1. YbOBr in No. 129, isolated sheet, N = 2 layers: rVV10 work function φ 6.9 eV
2. RhPtSi in F-43m, Au substituting for Pt, 1 in 8: DFT-LDA near-Fermi-level density of states (DOS, window half-width ≈ 0.4 eV) 0.296 states/eV per atom